DFT results

We ran DFT (LDA) on Al3As2Sb in Immm and found that its electronic DOS in a window of about ±0.2 eV centered on the Fermi energy is 0.341 states/eV per atom.